Computed values

1. methyl-functionalized amorphous SiO2 (model of SiOCH) with 2.8 Si-CH3/nm² and 1.4 OH/nm², reaction O-H* + Hf(OiPr)4 → O-Hf(OiPr)3* + iPrOH (Hf(OiPr)4 = tetraisopropoxohafnium), 1.45 nm² cell, gas at 10 Pa: transition-state theory on rev-vdW-DF2//r2SCAN+rVV10 (remark: this method missed its lab check on sticking probabilities; one patch of a glass that a learned potential made; the slab may have a lower form) Arrhenius activation energy Ea with the adsorbed state as initial state, T = 250 °C 0.07 eV, lg(k/s⁻¹) for the reaction starting from the adsorbed state, 250 °C 12.4, log10 of the rate constant of the reverse reaction in s⁻¹ at 250 °C 7.5, lg of the reactive collision probability at the surface at 250 °C -0.1
2. amorphous TiO2 with 4.1 OH per nm², carrying the product of O-H* + Ru(PhEt)(Et-chd) → O-Ru(PhEt)(Et-chd·H)*, reaction Ru(PhEt)(Et-chd·H)* + H2 → Ru(Et-chd·H)(H2)* + PhEt (with the co-reactant's H-H bond parted), 1.46 nm² cell, gas at 10 Pa: transition-state theory on r2SCAN+rVV10 (remark: not checked against measurements; a lower path may exist; from a constrained structure, not a true saddle; one patch of a glass that a learned potential made; the precursor's own reaction is doubtful; with estimated vibrations) Arrhenius activation energy Ea with the adsorbed state as initial state, T = 250 °C 0.47 eV, log10 of the prefactor of the reaction from the adsorbed state in s⁻¹ at 250 °C 11.6, lg(k/s⁻¹) for the reaction starting from the adsorbed state, 250 °C 7.1, lg of the reactive collision probability at the surface at 250 °C -6.0
3. model native oxide of Cu: Cu2O(100), bridging OH coverage 5.6 per nm², reaction O-H* + MoO2Br2 → O-MoO2Br* + HBr, 1.43 nm² cell, gas at 10 Pa: transition-state theory on HSE06-D3(BJ)//r2SCAN+rVV10 (remark: r2SCAN+rVV10 missed its lab check on sticking probabilities; an electron probably moves on adsorption; the path was followed in a higher electronic state) Arrhenius activation energy Ea with the adsorbed state as initial state, T = 250 °C 0.65 eV, lg(k/s⁻¹) for the reaction starting from the adsorbed state, 250 °C 6.7
4. clean (0001) facet of Ru, reaction Ru(chd)(CO)3 → Ru(chd)(CO)2* + CO* (Ru(chd)(CO)3 = tricarbonyl(1,3-cyclohexadiene)ruthenium) at a full inhibitor layer of butylphosphonic acid (bound by BuPO3H2 → PC4H10O3* + ½ H2; 5.7 per nm²), 1.57 nm² cell, gas at 10 Pa: transition-state theory on rev-vdW-DF2//r2SCAN+rVV10 (remark: not checked against measurements; a surface atom is drawn up, over an unknown barrier; from a constrained structure, not a true saddle; other bonds change too; the reference layer relaxed to a lower form; the top may be a constrained point on the way into the layer; with estimated vibrations) Arrhenius activation energy Ea with the adsorbed state as initial state, T = 250 °C 6.18 eV, lg(k/s⁻¹) for the reaction starting from the adsorbed state, 250 °C -49.3, lg of the reactive collision probability at the surface at 250 °C -63.5
5. amorphous HfO2 with 6.7 OH per nm², reaction [C2H5S]* + HfCp(NMe2)3 → NMe2* + [C2H5S]Hf(C5H5)(NMe2)2 (HfCp(NMe2)3 = (cyclopentadienyl)tris(dimethylamido)hafnium) at a full inhibitor layer of ethanethiol (bound by EtSH + OH* → C2H5S* + H2O; 3.3 per nm²), less one molecule per cell,, 1.19 nm² cell, gas at 10 Pa: transition-state theory on ωB97M-V//r2SCAN+rVV10 (remark: not checked against measurements; a lower path may exist; from a constrained structure, not a true saddle; one patch of a glass that a learned potential made; the products lie above the transition state; with estimated vibrations) Arrhenius activation energy Ea with the adsorbed state as initial state, T = 250 °C 0.99 eV, lg(k/s⁻¹) for the reaction starting from the adsorbed state, 250 °C -1.4, log10 of the rate constant of the reverse reaction in s⁻¹ at 250 °C 6.0, lg of the reactive collision probability at the surface at 250 °C -8.2
6. amorphous Al2O3 with 7.2 OH/nm², reaction Mo(cht)(CO)3 → Mo(cht)(CO)2* + CO (Mo(cht)(CO)3 = tricarbonyl(cycloheptatriene)molybdenum), 1.11 nm² cell, gas at 10 Pa: transition-state theory on HSE06-D3(BJ)//r2SCAN+rVV10 (remark: r2SCAN+rVV10 missed its lab check on sticking probabilities; one patch of a glass that a learned potential made; the slab has a lower form) Arrhenius activation energy Ea with the adsorbed state as initial state, T = 250 °C 1.45 eV, lg(k/s⁻¹) for the reaction starting from the adsorbed state, 250 °C -1.2, log10 of the rate constant of the reverse reaction in s⁻¹ at 250 °C 5.4, lg of the reactive collision probability at the surface at 250 °C -9.6
7. clean (110) facet of Mo, reaction MoO2Cl2 → MoOCl2* + O* at a full inhibitor layer of thiophene (bound by thiophene → C4H4S*; 2.6 per nm²), 1.54 nm² cell, gas at 10 Pa: transition-state theory on r2SCAN+rVV10 (remark: not checked against measurements; with estimated vibrations) Arrhenius activation energy Ea with the adsorbed state as initial state, T = 400 °C 0.85 eV, log10 of the prefactor of the reaction from the adsorbed state in s⁻¹ at 400 °C 13.2, lg(k/s⁻¹) for the reaction starting from the adsorbed state, 400 °C 6.9, log10 of the rate constant of the reverse reaction in s⁻¹ at 400 °C 12.5, log10 of forward reaction events per site per second at 400 °C, disregarding the reverse reaction 4.2
8. amorphous Ta2O5 with 4.7 OH per nm², reaction C2H3O2* + H2O → AcOH + OH* at a full inhibitor layer of acetic acid (bound by AcOH + OH* → C2H3O2* + H2O; 3.9 per nm²), 1.27 nm² cell, gas at 10 Pa: transition-state theory on ωB97M-V//r2SCAN+rVV10 (remark: r2SCAN+rVV10 missed its lab check on layers' densities and losses; includes a rearrangement of the surface; one patch of a glass that a learned potential made; the reference surface relaxed to a lower form; the slab has a lower form) Arrhenius activation energy Ea with the adsorbed state as initial state, T = 250 °C 0.22 eV, lg(k/s⁻¹) for the reaction starting from the adsorbed state, 250 °C 10.5